DFT results

Crystal; Space group; Theory; Density of states within about 0.2 eV of the Fermi level [states/eV per atom]
LiIrAu; Imma; BLYP; 0.398